When Cu2NiMoO6 (space group R3) (on the lattice of Mn2NiMoO6) is calculated with EV93, the net magnetic moment is 0.2 μB per atom.
When FeRh4Zn2Sn (space group P4/mmm) is calculated with r2SCAN meta-GGA, the net magnetic moment is 0.6 μB per atom.
We ran HSE06 hybrid DFT on In<sub>2</sub>Fe (space group Fddd, #70) (on the lattice of OsIn2) and found that its net magnetic moment is 0.9 μB per atom.
When NiSbO<sub>4</sub> (space group I4<sub>1</sub>md, #109) is calculated with HSE06 hybrid DFT, the net magnetic moment is 0.2 μB per atom.
When Rh<sub>2</sub>CrSe<sub>4</sub> (space group C2/m, #12) (spins up-up-down) is calculated with DFT-LDA, the net magnetic moment is 0.1 μB per atom.
When Co2Ni3 (space group C2/m) is calculated with MS0, the net magnetic moment is 1.2 μB per atom.
We ran r2SCAN meta-GGA on Co4NiCu3 (space group R-3m) (at 2.5 GPa) and found that its net magnetic moment is 1.0 μB per atom.
When Ni5Ag4 (space group I4/mmm) (on the lattice of Pd5Ag4) is calculated with LAK, the net magnetic moment is 0.4 μB per atom.